DFT results

When a (111̄) slab of IrB₂ (C2/m) is calculated with r2SCAN, the work function is 4.96 eV.